Calculated properties

formula & symmetry & case & functional & remark & result \\
\hline
Au substitutional at the Se site of freestanding single-layer 2H-WSe$_{2}$ & - & - & dielectric-dependent range-separated hybrid r2SCAN & such values missed their lab check & charge-state transition level (+/0) referenced to the VBM 1.04 eV; charge-state transition level (+/0) under the CBM 1.54 eV; ε(+1/0) vs. vacuum -4.73 eV; charge-state transition level (0/−) referenced to the VBM 1.99 eV; charge-state transition level (0/−) under the CBM 0.59 eV; ε(0/-1) vs. vacuum -3.78 eV \\
hexagonal boron nitride & - & Ir$_{B}$ defect & G₀W₀@r2SCAN + r2SCAN+rVV10 relaxation energies & spin-orbit coupling matters here, and is left out; a lower state may be missing; less sure for a partly filled d or f shell; the host's gap may be too narrow; not converged with the cell's size; not checked against measurements & charge-state transition level (−/2−) referenced to the VBM 4.88 eV \\
wurtzite GaN & P63mc & interstitial Rh, net spin 2 μB at charge +1 and 1 μB at charge 0 & hybrid DFT (HSE06) & - & charge-state transition level (+/0) referenced to the VBM 1.98 eV; charge-state transition level (+/0) under the CBM 1.23 eV \\
β-silicon nitride & P6$_{3}$/m & Mg$_{Si}$–O$_{N}$ center, ground-state structure at each charge state q & hybrid DFT (HSE06) & not checked against measurements & charge-state transition level (+/0) referenced to the VBM 0.03 eV; pressure coefficient of ε(+1/0) − E$_{V}$ -4 meV/GPa; rate of change with pressure of E$_{C}$ − E$_{T}$ for the (+1/0) level 18 meV/GPa \\